Relaxed structures from a DFT study of RuCl2(CO)3 adsorbed on Ru(0001) precovered with 7.9 NH per nm²

They can include metastable forms and reference structures, such as a clean host or a free molecule. Learned potentials proposed many of the starting structures, and made any amorphous part.

A slab (C3Cl2H8N8O3Ru65), relaxed in rev-vdW-DF2 with the first 32 atoms held:
89
Lattice="10.8425 0 0 -5.4212 9.3898 0 0 0 27.5" pbc="T T F"
Ru 0 1.565 6
Ru 2.711 1.565 6
Ru 5.421 1.565 6
Ru 8.132 1.565 6
Ru -1.355 3.912 6
Ru 1.355 3.912 6
Ru 4.066 3.912 6
Ru 6.777 3.912 6
Ru -2.711 6.26 6
Ru 0 6.26 6
Ru 2.711 6.26 6
Ru 5.421 6.26 6
Ru -4.066 8.607 6
Ru -1.355 8.607 6
Ru 1.355 8.607 6
Ru 4.066 8.607 6
Ru 1.355 0.783 8.138
Ru 4.066 0.783 8.138
Ru 6.777 0.783 8.138
Ru 9.487 0.783 8.138
Ru 0 3.13 8.138
Ru 2.711 3.13 8.138
Ru 5.421 3.13 8.138
Ru 8.132 3.13 8.138
Ru -1.355 5.477 8.138
Ru 1.355 5.477 8.138
Ru 4.066 5.477 8.138
Ru 6.777 5.477 8.138
Ru -2.711 7.825 8.138
Ru 0 7.825 8.138
Ru 2.711 7.825 8.138
Ru 5.421 7.825 8.138
Ru -1.345 3.925 10.233
Ru 1.346 3.927 10.234
Ru 5.421 6.206 10.244
Ru -4.043 8.614 10.248
Ru -0.001 1.571 10.282
Ru 2.697 1.564 10.275
Ru 5.422 1.569 10.252
Ru 8.145 1.567 10.276
Ru 4.064 3.929 10.275
Ru 6.779 3.927 10.277
Ru -2.699 6.267 10.262
Ru -0.001 6.275 10.264
Ru 2.695 6.263 10.264
Ru -1.364 8.59 10.254
Ru 1.356 8.589 10.254
Ru 4.043 8.613 10.252
Ru 5.42 7.881 12.216
Ru 4.034 0.873 12.404
Ru 6.812 0.87 12.406
Ru 2.737 3.107 12.415
Ru 8.107 3.102 12.413
Ru -1.381 5.454 12.426
Ru 1.381 5.453 12.43
Ru -2.768 7.809 12.426
Ru 2.766 7.814 12.428
Ru 1.305 0.763 12.481
Ru 9.535 0.761 12.486
Ru 0.003 3.095 12.459
Ru 4.072 5.558 12.484
Ru 6.77 5.558 12.476
Ru 0 7.845 12.493
Ru 5.419 3.085 12.607
N 0 6.24 13.648
N -1.431 8.703 13.592
N 1.429 8.703 13.598
N -1.414 3.869 13.653
N 1.416 3.868 13.658
N 5.422 4.746 13.674
N 3.97 2.318 13.76
N 6.871 2.319 13.757
C 1.359 0.902 14.607
C 9.48 0.899 14.612
Cl -3.612 6.894 14.601
Cl 3.605 6.881 14.601
H -1.506 8.678 14.619
H 1.503 8.676 14.625
Ru 5.422 8.885 14.636
H -1.428 3.821 14.68
H 1.435 3.816 14.684
H 5.423 4.842 14.699
H -0.001 6.202 14.676
H 3.846 2.277 14.779
H 6.994 2.276 14.776
O 1.937 1.577 15.409
O 8.898 1.572 15.414
C 5.419 8.786 16.559
O 5.417 8.779 17.714

A slab (C3Cl2H8N8O3Ru65), relaxed in rev-vdW-DF2 with the first 32 atoms held:
89
Lattice="10.8425 0 0 -5.4212 9.3898 0 0 0 27.5" pbc="T T F"
Ru 0 1.565 6
Ru 2.711 1.565 6
Ru 5.421 1.565 6
Ru 8.132 1.565 6
Ru -1.355 3.912 6
Ru 1.355 3.912 6
Ru 4.066 3.912 6
Ru 6.777 3.912 6
Ru -2.711 6.26 6
Ru 0 6.26 6
Ru 2.711 6.26 6
Ru 5.421 6.26 6
Ru -4.066 8.607 6
Ru -1.355 8.607 6
Ru 1.355 8.607 6
Ru 4.066 8.607 6
Ru 1.355 0.783 8.138
Ru 4.066 0.783 8.138
Ru 6.777 0.783 8.138
Ru 9.487 0.783 8.138
Ru 0 3.13 8.138
Ru 2.711 3.13 8.138
Ru 5.421 3.13 8.138
Ru 8.132 3.13 8.138
Ru -1.355 5.477 8.138
Ru 1.355 5.477 8.138
Ru 4.066 5.477 8.138
Ru 6.777 5.477 8.138
Ru -2.711 7.825 8.138
Ru 0 7.825 8.138
Ru 2.711 7.825 8.138
Ru 5.421 7.825 8.138
Ru 5.42 1.583 10.241
Ru -1.356 3.908 10.239
Ru 1.356 3.906 10.237
Ru 5.421 6.217 10.235
Ru -4.056 8.612 10.244
Ru 4.057 8.61 10.246
Ru 0 1.56 10.256
Ru 2.694 1.56 10.292
Ru 8.14 1.562 10.294
Ru 4.074 3.919 10.26
Ru 6.768 3.92 10.267
Ru -2.713 6.26 10.301
Ru -0.005 6.272 10.266
Ru 2.709 6.259 10.304
Ru -1.359 8.61 10.274
Ru 1.359 8.607 10.274
Ru 5.421 7.86 12.23
Ru 1.347 0.798 12.448
Ru 4.04 0.82 12.425
Ru 6.804 0.816 12.427
Ru 9.495 0.797 12.447
Ru 0.004 3.084 12.445
Ru 2.69 3.124 12.394
Ru 8.16 3.121 12.396
Ru -2.767 7.828 12.43
Ru 2.768 7.828 12.433
Ru 5.421 3.135 12.483
Ru -1.35 5.483 12.455
Ru 1.348 5.481 12.453
Ru 4.055 5.584 12.459
Ru 6.789 5.588 12.462
Ru 0.003 7.829 12.532
N 4.022 3.961 13.601
N 6.828 3.961 13.598
N -1.457 8.662 13.638
N 1.459 8.661 13.643
N 5.425 1.564 13.669
N -1.361 3.859 13.65
N 1.37 3.859 13.65
N 0 6.247 13.707
C 1.421 0.936 14.568
C 9.418 0.932 14.567
H 3.983 3.979 14.629
H 6.87 3.98 14.625
Cl -3.755 6.883 14.564
Cl 3.752 6.88 14.563
Ru 5.422 8.966 14.632
H 5.428 1.567 14.697
H -1.385 3.806 14.677
H 1.398 3.801 14.676
H 0.003 6.223 14.735
H -1.525 8.641 14.665
H 1.526 8.639 14.67
O 2.099 1.573 15.318
O 8.738 1.567 15.318
C 5.423 8.944 16.547
O 5.423 8.984 17.702

A slab (C3Cl2H8N8O3Ru65), relaxed in rev-vdW-DF2 with the first 32 atoms held:
89
Lattice="10.8425 0 0 -5.4212 9.3898 0 0 0 27.5" pbc="T T F"
Ru 0 1.565 6
Ru 2.711 1.565 6
Ru 5.421 1.565 6
Ru 8.132 1.565 6
Ru -1.355 3.912 6
Ru 1.355 3.912 6
Ru 4.066 3.912 6
Ru 6.777 3.912 6
Ru -2.711 6.26 6
Ru 0 6.26 6
Ru 2.711 6.26 6
Ru 5.421 6.26 6
Ru -4.066 8.607 6
Ru -1.355 8.607 6
Ru 1.355 8.607 6
Ru 4.066 8.607 6
Ru 1.355 0.783 8.138
Ru 4.066 0.783 8.138
Ru 6.777 0.783 8.138
Ru 9.487 0.783 8.138
Ru 0 3.13 8.138
Ru 2.711 3.13 8.138
Ru 5.421 3.13 8.138
Ru 8.132 3.13 8.138
Ru -1.355 5.477 8.138
Ru 1.355 5.477 8.138
Ru 4.066 5.477 8.138
Ru 6.777 5.477 8.138
Ru -2.711 7.825 8.138
Ru 0 7.825 8.138
Ru 2.711 7.825 8.138
Ru 5.421 7.825 8.138
Ru 2.703 1.562 10.242
Ru 8.127 1.583 10.243
Ru -0.006 6.269 10.235
Ru 5.423 6.259 10.236
Ru 4.072 8.605 10.25
Ru 0.005 1.565 10.25
Ru 5.413 1.574 10.274
Ru -1.358 3.909 10.252
Ru 1.371 3.91 10.276
Ru 4.072 3.909 10.311
Ru 6.775 3.906 10.27
Ru -2.707 6.262 10.295
Ru 2.713 6.264 10.251
Ru -4.071 8.604 10.264
Ru -1.354 8.607 10.278
Ru 1.347 8.602 10.252
Ru 1.342 0.805 12.321
Ru 4.036 0.808 12.335
Ru 6.758 0.768 12.394
Ru 9.539 0.776 12.403
Ru 0.02 3.114 12.352
Ru -1.357 5.486 12.424
Ru 1.373 5.471 12.413
Ru 4.049 5.466 12.448
Ru 6.787 5.503 12.41
Ru -2.713 7.852 12.377
Ru -0.044 7.87 12.424
Ru 5.461 7.856 12.419
Ru 2.652 3.123 12.509
Ru 5.35 3.08 12.494
Ru 8.147 3.153 12.5
Ru 2.712 7.841 12.58
N 8.151 1.537 13.613
N 6.731 3.958 13.637
N -0.036 6.291 13.622
N 5.478 6.291 13.641
N -1.249 3.91 13.661
N 2.708 6.178 13.686
N 1.237 8.671 13.69
N 4.197 8.671 13.688
H 8.186 1.501 14.639
Cl 4.916 1.716 14.63
C 2.309 3.346 14.55
H -1.242 3.924 14.689
H 6.7 3.956 14.665
H 2.659 6.059 14.707
H -0.016 6.295 14.65
H 5.506 6.324 14.667
H 1.186 8.721 14.716
H 4.23 8.702 14.714
Ru 2.483 1.349 14.825
Cl -2.657 8.088 14.793
C 0.673 1.27 15.194
O 2.058 4.197 15.357
O -0.388 1.298 15.682
C 2.744 1.397 16.709
O 2.851 1.468 17.857

A slab (C3Cl2H8N8O3Ru65), relaxed in rev-vdW-DF2 with the first 32 atoms held:
89
Lattice="10.8425 0 0 -5.4212 9.3898 0 0 0 27.5" pbc="T T F"
Ru 0 1.565 6
Ru 2.711 1.565 6
Ru 5.421 1.565 6
Ru 8.132 1.565 6
Ru -1.355 3.912 6
Ru 1.355 3.912 6
Ru 4.066 3.912 6
Ru 6.777 3.912 6
Ru -2.711 6.26 6
Ru 0 6.26 6
Ru 2.711 6.26 6
Ru 5.421 6.26 6
Ru -4.066 8.607 6
Ru -1.355 8.607 6
Ru 1.355 8.607 6
Ru 4.066 8.607 6
Ru 1.355 0.783 8.138
Ru 4.066 0.783 8.138
Ru 6.777 0.783 8.138
Ru 9.487 0.783 8.138
Ru 0 3.13 8.138
Ru 2.711 3.13 8.138
Ru 5.421 3.13 8.138
Ru 8.132 3.13 8.138
Ru -1.355 5.477 8.138
Ru 1.355 5.477 8.138
Ru 4.066 5.477 8.138
Ru 6.777 5.477 8.138
Ru -2.711 7.825 8.138
Ru 0 7.825 8.138
Ru 2.711 7.825 8.138
Ru 5.421 7.825 8.138
Ru 2.706 1.567 10.23
Ru 8.12 1.581 10.24
Ru -1.354 3.912 10.248
Ru -0.003 6.264 10.23
Ru 5.422 6.262 10.239
Ru 4.073 8.598 10.242
Ru 0.014 1.556 10.261
Ru 5.423 1.581 10.274
Ru 1.378 3.905 10.28
Ru 4.081 3.916 10.326
Ru 6.778 3.906 10.266
Ru -2.707 6.261 10.288
Ru 2.715 6.26 10.254
Ru -4.074 8.613 10.281
Ru -1.359 8.603 10.259
Ru 1.343 8.61 10.259
Ru 4.017 0.799 12.288
Ru 0.03 3.117 12.35
Ru 1.316 0.816 12.438
Ru 6.73 0.767 12.408
Ru 9.506 0.761 12.372
Ru -1.358 5.484 12.418
Ru 1.372 5.462 12.413
Ru 6.787 5.517 12.401
Ru -2.704 7.847 12.373
Ru -0.05 7.871 12.417
Ru 5.45 7.854 12.427
Ru 2.687 3.117 12.494
Ru 5.362 3.067 12.541
Ru 8.16 3.148 12.489
Ru 4.05 5.47 12.459
Ru 2.684 7.832 12.585
N 8.143 1.533 13.603
N 6.773 3.983 13.619
N -0.037 6.287 13.617
N -1.241 3.906 13.652
N 2.698 6.166 13.697
N 5.482 6.293 13.651
N 1.202 8.68 13.704
N 4.153 8.656 13.666
C 0.862 1.1 14.553
H 8.187 1.495 14.629
C 2.39 3.293 14.562
H 6.748 3.987 14.647
H -0.028 6.301 14.645
Ru 2.794 1.336 14.659
H -1.22 3.906 14.68
H 2.646 6.06 14.719
H 5.501 6.316 14.678
H 1.138 8.729 14.729
H 4.212 8.746 14.688
Cl -2.478 8.112 14.785
Cl 5.137 2.055 14.894
O -0.101 1.138 15.256
O 2.082 4.12 15.365
C 2.611 1.307 16.586
O 2.428 1.323 17.721

A slab (C3Cl2H8N8O3Ru65, net moment 0.7 μB), relaxed in rev-vdW-DF2 with the first 32 atoms held:
89
Lattice="10.8425 0 0 -5.4212 9.3898 0 0 0 27.5" pbc="T T F"
Ru 0 1.565 6
Ru 2.711 1.565 6
Ru 5.421 1.565 6
Ru 8.132 1.565 6
Ru -1.355 3.912 6
Ru 1.355 3.912 6
Ru 4.066 3.912 6
Ru 6.777 3.912 6
Ru -2.711 6.26 6
Ru 0 6.26 6
Ru 2.711 6.26 6
Ru 5.421 6.26 6
Ru -4.066 8.607 6
Ru -1.355 8.607 6
Ru 1.355 8.607 6
Ru 4.066 8.607 6
Ru 1.355 0.783 8.138
Ru 4.066 0.783 8.138
Ru 6.777 0.783 8.138
Ru 9.487 0.783 8.138
Ru 0 3.13 8.138
Ru 2.711 3.13 8.138
Ru 5.421 3.13 8.138
Ru 8.132 3.13 8.138
Ru -1.355 5.477 8.138
Ru 1.355 5.477 8.138
Ru 4.066 5.477 8.138
Ru 6.777 5.477 8.138
Ru -2.711 7.825 8.138
Ru 0 7.825 8.138
Ru 2.711 7.825 8.138
Ru 5.421 7.825 8.138
Ru 0.003 1.584 10.211
Ru 5.422 1.586 10.215
Ru 0.003 6.277 10.211
Ru 5.425 6.28 10.212
Ru 2.711 1.544 10.274
Ru 8.134 1.544 10.269
Ru -1.323 3.918 10.265
Ru 1.326 3.919 10.272
Ru 4.097 3.915 10.265
Ru 6.747 3.916 10.27
Ru -2.709 6.24 10.274
Ru 2.71 6.241 10.274
Ru -4.095 8.613 10.274
Ru -1.325 8.613 10.266
Ru 1.329 8.61 10.268
Ru 4.097 8.613 10.272
Ru 2.711 3.219 12.336
Ru 8.136 3.218 12.33
Ru -2.706 7.915 12.339
Ru 2.709 7.916 12.347
Ru 6.821 0.73 12.447
Ru -0.003 3.045 12.376
Ru 5.418 3.062 12.392
Ru -0.002 7.737 12.37
Ru 5.418 7.74 12.384
Ru 1.392 0.73 12.48
Ru 4.024 0.728 12.466
Ru 9.447 0.735 12.481
Ru -1.386 5.427 12.479
Ru 1.393 5.428 12.487
Ru 4.031 5.421 12.458
Ru 6.808 5.42 12.464
N 5.429 1.54 13.645
N 0.003 1.553 13.686
N 5.418 6.232 13.671
N 0.002 6.254 13.691
N 2.725 4.626 13.775
N 8.128 4.626 13.763
N -2.705 9.324 13.782
N 2.699 9.336 13.776
H 5.497 1.547 14.681
H 0.007 1.554 14.713
H 5.402 6.112 14.696
H 0.004 6.258 14.717
H 8.043 0.015 14.802
H 2.792 4.593 14.799
H 8.096 4.567 14.795
H -2.691 9.32 14.808
Cl 5.155 4.101 16.228
Cl 6.711 1.125 16.574
O -0.64 2.447 16.882
C 9.116 2.837 16.942
Ru 7.33 3.424 16.997
C 7.796 5.249 17.036
O -2.78 6.373 17.07
C 7.176 3.301 18.889
O 7.23 3.281 20.038

A slab (H8N8Ru64), relaxed in rev-vdW-DF2 with the first 32 atoms held:
80
Lattice="10.8425 0 0 -5.4212 9.3898 0 0 0 27.5" pbc="T T F"
Ru 0 1.565 6
Ru 2.711 1.565 6
Ru 5.421 1.565 6
Ru 8.132 1.565 6
Ru -1.355 3.912 6
Ru 1.355 3.912 6
Ru 4.066 3.912 6
Ru 6.777 3.912 6
Ru -2.711 6.26 6
Ru 0 6.26 6
Ru 2.711 6.26 6
Ru 5.421 6.26 6
Ru -4.066 8.607 6
Ru -1.355 8.607 6
Ru 1.355 8.607 6
Ru 4.066 8.607 6
Ru 1.355 0.783 8.138
Ru 4.066 0.783 8.138
Ru 6.777 0.783 8.138
Ru 9.487 0.783 8.138
Ru 0 3.13 8.138
Ru 2.711 3.13 8.138
Ru 5.421 3.13 8.138
Ru 8.132 3.13 8.138
Ru -1.355 5.477 8.138
Ru 1.355 5.477 8.138
Ru 4.066 5.477 8.138
Ru 6.777 5.477 8.138
Ru -2.711 7.825 8.138
Ru 0 7.825 8.138
Ru 2.711 7.825 8.138
Ru 5.421 7.825 8.138
Ru -1.34 3.923 10.243
Ru 1.344 3.923 10.243
Ru 5.423 6.258 10.245
Ru -1.352 8.587 10.249
Ru -0.003 1.584 10.267
Ru 2.725 1.57 10.275
Ru 5.421 1.567 10.262
Ru 8.118 1.573 10.278
Ru 4.071 3.913 10.261
Ru 6.775 3.913 10.262
Ru -2.694 6.265 10.263
Ru 0 6.265 10.281
Ru 2.687 6.263 10.266
Ru -4.048 8.598 10.26
Ru 1.351 8.586 10.251
Ru 4.055 8.6 10.262
Ru 1.292 0.749 12.312
Ru 9.549 0.752 12.311
Ru 5.422 7.872 12.312
Ru 4.026 0.845 12.449
Ru 2.753 3.096 12.439
Ru 8.092 3.091 12.439
Ru 4.131 5.543 12.371
Ru 6.712 5.543 12.369
Ru -2.785 7.795 12.383
Ru 2.796 7.795 12.389
Ru 6.822 0.843 12.452
Ru 0.008 3.067 12.463
Ru -1.393 5.468 12.458
Ru 1.393 5.463 12.465
Ru 0.001 7.842 12.53
Ru 5.424 3.14 12.678
N -1.502 8.644 13.644
N 1.508 8.64 13.644
N 1.414 3.848 13.668
N -1.406 3.85 13.657
N 0.001 6.235 13.679
N 3.962 2.301 13.807
N 6.884 2.301 13.809
N 5.419 4.899 13.773
H 1.416 3.847 14.696
H -1.401 3.851 14.684
H -0.001 6.208 14.707
H 1.536 8.642 14.671
H -1.525 8.652 14.671
H 3.88 2.284 14.832
H 6.964 2.286 14.834
H 5.422 4.954 14.797
